crystal & system & functional & remark & result \\
\hline
(101)-oriented α-cristobalite SiO$_2$ with 4.9 single surface silanol groups per square nanometer & etch step (*O)2Si(OH)2 + HCOOH(g) → (*O)Si(OCHO)(OH)2 + *OH (HCOOH breaking the Si-O back bond; once the site has reacted with 1 H2O), supercell cross-section 1.63 nm² & HSE06-D3(BJ)//r2SCAN+rVV10 with a ωB97M-V cluster correction & r2SCAN+rVV10 missed its lab check on barriers & activation energy E$_a$ with respect to the adsorbed reactant state 1.41 eV; transition-state energy minus the sum of the isolated reactant energies 0.57 eV; back-reaction barrier 0.55 eV \\
Si(110) surface with each topmost Si atom bonded to one F atom & etch step (*Si)SiF3 + HF(g) → *SiH + SiF4(g) (HF breaking the last Si-Si back bond; once the site has reacted with 2 F2), supercell cross-section 1.25 nm² & r2SCAN+rVV10 & this method missed its lab check on barriers; a higher saddle may lie on the way; a lower path may exist & activation energy E$_a$ with respect to the adsorbed reactant state 1.79 eV; transition-state energy minus the sum of the isolated reactant energies 1.50 eV; ΔE$_{overall}$ (maximum of later-state minus earlier-state energy, incl. desorption) 1.79 eV \\